Calculated properties

Crystal & Symmetry & Case & Functional & Formation energy [eV] \\
\hline
rhombohedral Sc4RhZnGa2 & R-3m, No. 166 & neutral Ga_Zn, relative to the pure elements, supercell of 32 atoms & GGA-PBEsol & -0.4 \\